formula & space group & case & functional & result \\
\hline
MgTi2Rh3 & P4/mmm & - & DFT-r2SCAN & density of states within about 0.2 eV of the Fermi energy 0.693 states/eV per atom; free-carrier plasma energy averaged over all directions 3.501 eV; ħω_p,ab 4.037 eV; c-axis unscreened plasma energy 2.040 eV; orientationally averaged ρλ figure of merit 14.73 10⁻¹⁶ Ω m²; ρλ perpendicular to the c-axis 10.99 10⁻¹⁶ Ω m² \\
Bi$_{3}$Sb$_{2}$Se & P-3m1 & with the lattice vectors of Bi$_{3}$Sb$_{2}$Te & HSEsol & density of states within about 0.2 eV of the Fermi energy 0.578 states/eV per atom \\